## rhombohedral LaAlO3 (R-3c)
HSE06 results
calculated least direct gap: 5.52 eV
density: 6.55 g/cm³
experiment: band gap = 5.6 eV (perovskite), density = 6.532 g/cm³ (perovskite, from unit-cell volume)

## RbNaZrF6 (C2/m)
r2SCAN0 results
calculated least direct gap: 9.66 eV
density: 4.19 g/cm³
energy above competing phases: 34 meV/atom